a free-standing (101) film of 4 cation layers cut from anatase (I41/amd) TiO2, 2×1 cell, with 2 × (O replaced by 2 F) on each face per 39 Å² cell / r2SCAN+rVV10 (remark: not checked against measurements) / change from the bulk in the spacing between cation layers 1 and 2 (counted from the surface, mean of both faces) 0.7 % / change from the bulk in the spacing between cation layers 2 and 3 (counted from the surface, mean of both faces) 0.4 %
reaction RhO(cod)* → RhO* + cod* on Rh(111), cod: 1,5-cyclooctadiene / rev-vdW-DF2 (remark: this method missed its lab check; DFT didn't follow the whole path) / activation barrier from the adsorbed reactant 1.84 eV
amorphous In-Zn oxide (In:Zn = 1:3), O atom (bonded to 1 In and 3 Zn at 1.92 to 2.33 Å), defect-free, quenched sample 3 / DFT-r2SCAN (remark: such values missed their lab check; a learned potential made the glass) / quadrupole coupling C_Q of ¹⁷O 1.91 MHz / field-gradient asymmetry η 0.38
oxygen vacancy (V_O) in amorphous indium gallium oxide with In:Ga = 1:1, mean over samples / HSE06 + transition-state theory with r2SCAN prefactors (remark: a learned potential made the glass; not checked against measurements) / log10 of the defect's diffusivity in cm²/s (at 100 °C, Fermi level at the conduction band minimum, with trapping at charge 0) -20.4 / log10 of the defect's diffusivity in cm²/s (at 200 °C, Fermi level at the conduction band minimum, with trapping at charge 0) -16.4 / log10 of the defect's diffusivity in cm²/s (at 300 °C, Fermi level at the conduction band minimum, with trapping at charge 0) -13.8 / log10 of the defect's diffusivity in cm²/s (at 400 °C, Fermi level at the conduction band minimum, with trapping at charge 0) -12.0